formula, case, theory, remark, result
single Ta atom on freestanding 1H-TaS2 monolayer with one S vacancy in the top S layer, where it lands from above, rev-vdW-DF2, the same calculation in r2SCAN+rVV10 missed its lab check, height above the sheet's mid-plane 2.01 Å
"Rh adatom on free-standing 1H-MoSe2 monolayer with a MoSe_3 vacancy cut from the upper face, one Mo removed with three of its Se neighbours", where it lands from above, r2SCAN+rVV10, this method missed its lab check, height above the sheet's mid-plane 0.05 Å
Al single atom on a free-standing 1H-TaS2 monolayer with a single O-for-S substitution in the top S layer, where it lands from below, rev-vdW-DF2, the same calculation in r2SCAN+rVV10 missed its lab check, height above the sheet's mid-plane -2.94 Å
single Sb atom on freestanding 1H-TaS2 monolayer with one S vacancy in the top S layer, where it lands from below, rev-vdW-DF2, the same calculation in r2SCAN+rVV10 missed its lab check, height above the sheet's mid-plane -3.06 Å
one Fe atom on free-standing monolayer 1H-MoS2 with two neighbouring S vacancies in the upper face, at the transition state for passing through, r2SCAN+rVV10, -, height above the sheet's mid-plane 0.20 Å; Bader charge of Fe 0.37 e; Hirshfeld moment of Fe 1.06 μB; net spin moment 0 μB; shortest Fe-S distance 2.25 Å; shortest Fe-Mo distance 2.27 Å
one He atom on free-standing monolayer 1T-HfS2 with one S vacancy in the upper face, at the transition state for passing through, r2SCAN+rVV10, -, height above the sheet's mid-plane -1.05 Å; lateral distance from the defect's centre 0.00 Å; Bader charge of He -0.09 e; shortest distance from the guest He to the sheet's S 2.27 Å; shortest distance from the guest He to the sheet's Hf 2.56 Å; widening of the opening (mean in-plane move of the nearest atoms away from the guest) 0.01 Å
"InSe monolayer, free-standing, with one top-side Se point vacancy and one Rh atom", where it lands from below, r2SCAN+rVV10, this method missed its lab check, height above the sheet's mid-plane -3.37 Å
"1T-PtSe2 monolayer, free-standing, with one top-side Se point vacancy and one Sn atom", where it lands from above, r2SCAN+rVV10, this method missed its lab check, height above the sheet's mid-plane 1.77 Å
single Sn atom on freestanding 1H-WS2 monolayer with one S vacancy in the top S layer, at the transition state for passing through, r2SCAN+rVV10, -, height above the sheet's mid-plane -1.27 Å; Bader charge of Sn 0.72 e; Hirshfeld moment of Sn 0.02 μB; net spin moment 0 μB; shortest Sn-S distance 2.23 Å; shortest Sn-W distance 2.45 Å
one F atom on free-standing monolayer 1H-MoS2 with O in place of one S of the upper face, at the transition state for passing through, r2SCAN+rVV10, -, height above the sheet's mid-plane -1.55 Å; Bader charge of F -0.73 e; magnetic moment in the PAW sphere of F 0.08 μB; shortest distance from the guest F to the sheet's S 2.23 Å; shortest distance from the guest F to the sheet's Mo 2.31 Å; largest displacement of an atom of the sheet 0.47 Å
"GaS monolayer, free-standing, with one top-side S point vacancy and one Sc atom", at the transition state for passing through, r2SCAN+rVV10, -, height above the sheet's mid-plane -0.75 Å; Bader charge of Sc 1.53 e; Hirshfeld moment of Sc 0.17 μB; net spin moment 1 μB; shortest Sc-S distance 2.51 Å; shortest Sc-Ga distance 2.59 Å
Cr single atom on a free-standing 1H-WS2 monolayer with a single O-for-S substitution in the top S layer, where it lands from below, r2SCAN+rVV10, this method missed its lab check, height above the sheet's mid-plane -3.24 Å
one tantalum atom on an unsupported 1H-WS2 monolayer with two neighbouring sulfur vacancies on the upper side, where it lands from below, r2SCAN+rVV10, this method missed its lab check, height above the sheet's mid-plane -2.26 Å
one Cs atom on free-standing monolayer 1T-PtSe2 with one Se vacancy in the upper face, at the transition state for passing through, r2SCAN+rVV10, -, height above the sheet's mid-plane -0.74 Å; Bader charge of Cs 0.75 e; Hirshfeld moment of Cs 0.03 μB; net spin moment 1 μB; shortest Cs-Pt distance 3.02 Å; shortest Cs-Se distance 3.12 Å
one Cd atom on free-standing monolayer 1H-WS2 with one S vacancy in the upper face, where it lands from below, r2SCAN+rVV10, this method missed its lab check, height above the sheet's mid-plane -4.49 Å
"1T-PtSe2 monolayer, free-standing, with one top-side Se point vacancy and one Pd atom", where it lands from below, r2SCAN+rVV10, this method missed its lab check, height above the sheet's mid-plane -2.47 Å
"Bi adatom on free-standing 1H-WSe2 monolayer with a WSe_3 vacancy cut from the upper face, one W removed with three of its Se neighbours", at the transition state for passing through, r2SCAN+rVV10, -, height above the sheet's mid-plane -1.19 Å; Bader charge of Bi 0.44 e; Hirshfeld moment of Bi 0.07 μB; net spin moment 1 μB; shortest Bi-W distance 2.73 Å; shortest Bi-Se distance 2.77 Å
"1T-PtSe2 monolayer, free-standing, with one top-side Se point vacancy and one Li atom", where it lands from below, r2SCAN+rVV10, this method missed its lab check, height above the sheet's mid-plane -2.59 Å
W single atom on a free-standing 1H-MoS2 monolayer with a single O-for-S substitution in the top S layer, where it lands from above, r2SCAN+rVV10, this method missed its lab check; the atom pulls one of the sheet's from its place, height above the sheet's mid-plane 2.21 Å
one Fe atom on free-standing monolayer 1T-SnS2 with one S vacancy in the upper face, where it lands from below, r2SCAN+rVV10, this method missed its lab check, height above the sheet's mid-plane -1.99 Å
single Ir atom on freestanding 1H-MoTe2 monolayer with one Te vacancy in the top Te layer, where it lands from above, r2SCAN+rVV10, this method missed its lab check, height above the sheet's mid-plane 1.22 Å
Ru single atom on a free-standing 1H-TaS2 monolayer with a single O-for-S substitution in the top S layer, where it lands from above, rev-vdW-DF2, the same calculation in r2SCAN+rVV10 missed its lab check, height above the sheet's mid-plane 1.71 Å
Au single atom on a free-standing 1H-MoTe2 monolayer with a single O-for-Te substitution in the top Te layer, where it lands from below, r2SCAN+rVV10, this method missed its lab check, height above the sheet's mid-plane -3.77 Å
"lone Ir atom on unsupported monolayer 1H-MoS2 with one S vacancy on the upper face, under 6% in-plane biaxial tension", where it lands from below, r2SCAN+rVV10, this method missed its lab check, height above the sheet's mid-plane -0.96 Å